formula; symmetry; case; functional; remark; highest phonon wavenumber at q = 0 (without LO–TO splitting) [cm⁻¹]
L12 ScPt3; -; -; PBEsol; without LO-TO splitting; 236
β1-Cu3Al; Fm-3m; +1.6% biaxial strain in the (001) plane; EAM (force field); without LO-TO splitting; 370